First-principles data

RbIBr2 (space group P63/mmc) by r²SCAN → εs 5.5